Computed values

pristine RuAl(110), ordered monolayer of the alcohol C18H38O (R-OH → RO* + ½ H2, R = octadecyl), Γ = 3.99 molecules nm⁻², 1/cell
functional: rev-vdW-DF2
remark: this kind of calculation missed its lab check; r2SCAN+rVV10's magnetism here may be an artefact
adlayer thickness from the outermost atom of the uncoated surface to that of the adsorbates, disregarding hydrogen: 17.7 Å

hafnon (hafnium(IV) silicate), Ti–H defect pair (Ti<sub>Hf</sub>–H<sub>i</sub>), charge 0, spin 1/2, about C1 symmetry, nucleus: Ti with 8 O at 2.03 to 2.33 Å, part of the defect and with the most spin
functional: PBEsol on HSE06 geometries
remark: not checked against measurements
⁴⁷Ti QCC: 65.5 MHz

α-germanium, Ga–N defect pair (Ga<sub>Ge</sub>–N<sub>Ge</sub>), energetically preferred configuration in each charge state
functional: HSE06
(-1/-2) charge transition level above the VBM at -1.5% hydrostatic volume change: 0.726 eV
(-1/-2) charge transition level above the VBM at +1.5% hydrostatic volume change: 0.661 eV
defect level (-1/-2) above E<sub>v</sub> with -2% biaxial strain in the (001) plane, in the energetically preferred orientation: 0.576 eV
defect level (-1/-2) above E<sub>v</sub> with +2% biaxial strain in the (001) plane, in the energetically preferred orientation: 0.426 eV
(-1/-2) charge transition level above the VBM at -1% strain under uniaxial stress along [110], most favorable defect orientation: 0.579 eV
(-1/-2) charge transition level above the VBM at +1% strain under uniaxial stress along [110], most favorable defect orientation: 0.572 eV

gaseous SnF(OH), name: fluoro(hydroxo)tin
functional: G0W0@ωB97X-D3(BJ)//ωB97X-D3(BJ)
remark: not checked against measurements
ionization energy of occupied level 8, counted from the highest, degenerate levels grouped: 34.7 eV

net process consuming one WCl<sub>5</sub>(g) and 5/2 Al(CH<sub>3</sub>)<sub>3</sub>(g) and releasing 5/2 Al(CH<sub>3</sub>)Cl<sub>2</sub>(g) and 5/2 C<sub>2</sub>H<sub>6</sub>(g) per atom of solid W deposited
functional: CCSD(T) with measured sublimation enthalpies
Δ<sub>r</sub>H(298 K): -7.04 eV

In-Ga-O in the amorphous phase (In:Ga at. ratio 2:1), O atom (bonded to 2 In and 1 Ga; 3.72 Å from the defect) at an O vacancy holding one H (charge -1; as H on metal; the missing O was bonded to 2 In and 2 Ga; nearest metals In at 1.9 Å, Ga at 1.9 Å, Ga at 2.1 Å, In at 2.6 Å and Ga at 3.5 Å)
functional: HSE06 on r2SCAN geometries
remark: such values missed their lab check; a learned potential made the glass; metals trap two of the electrons, and in HSE06 such forms are almost never as stable as charge +1
electric quadrupole coupling constant C_Q of the O-17 nucleus: 5.06 MHz

Al<sub>7</sub>BN<sub>8</sub> (Cm, #8), Li at the Al position, ordered alloy, 4b site with 4 N nearest neighbors at an average distance of 1.90 Å, chemical potentials set to those of the pure elements
functional: rev-vdW-DF2 with HSE06 band edges
remark: a lower state may be missing; not checked against measurements
E<sub>form</sub> (E<sub>F</sub> at midgap): 3.28 eV
stable charge state q at midgap E<sub>F</sub>: -2 e

amorphous Al<sub>2</sub>O<sub>3</sub> with an unpassivated surface, ligand transfer O* + COCl2 → O-COCl* + Cl*, which hands Cl to a top Al atom (originally bonded to 3 O), cell area 1.11 nm²
functional: rev-vdW-DF2//r2SCAN+rVV10
remark: not checked against measurements; a higher saddle may lie on the way; one patch of a glass that a learned potential made; the ligand ends on another atom; the saddle covers only a later part of the step; the saddle covers only part of the step
reverse activation energy: 1.25 eV

a 4-atom Al cluster on hydroxylated monoclinic HfO2(-111), with 2.3 terminal OH and 2.3 bridging OH per nm², lowest form found, unreacted with the surface
functional: HSE06+D3(BJ)//r2SCAN+rVV10
remark: the same calculation in r2SCAN+rVV10 missed its lab check
binding energy per atom relative to isolated adatoms (positive = bound): 0.35 eV
cohesive energy per atom of the adsorbed cluster, including its bonding to the surface, vs. free atoms (positive = bound): 2.74 eV

Ti diffusion along the Σ13 (31-40)[0001] symmetric tilt grain boundary in hcp Ru
functional: r²SCAN
remark: this method missed its lab check
relative energy of substitutional Ti, referenced to the most stable Ti state there: 0.00 eV
relative energy of the substitutional Ti–vacancy pair on Ru sites, referenced to the most stable Ti state there: 1.51 eV
energy of the Ti interstitial/interstitialcy relative to the lowest-energy Ti configuration there: 2.05 eV

gas-phase protolysis SiH(CH3)3 + CH3C(O)OH → Si(CH3)3(OC(CH3)(O)) + H2
functional: ωB97M-V//ωB97X-D3(BJ)
κ<sub>Eckart</sub> (highest TS, 100 °C): 1.6
κ<sub>Eckart</sub> (highest TS, 200 °C): 1.3
κ<sub>Eckart</sub> (highest TS, 300 °C): 1.2
κ<sub>Eckart</sub> (highest TS, 400 °C): 1.1

amorphous SiO2 with 4.1 OH per nm², reaction O-H* + SiI4 → O-SiI3* + HI (first ligand exchange), 1.45 nm² cell
functional: r2SCAN+rVV10
remark: one patch of a glass that a learned potential made
saddle-point distance R(H···I) of the bond formed in the reaction: 2.89 Å
saddle-point distance R(Si···O) of the bond formed in the reaction: 1.93 Å
saddle-point distance R(H···O) of the bond formed in the reaction: 1.43 Å
transition-state O-H bond length, shorter of the two bonds broken: 0.98 Å
transition-state O-H bond length, longer of the two bonds broken: 1.05 Å
saddle-point distance R(Si···I) of the bond broken in the reaction: 2.69 Å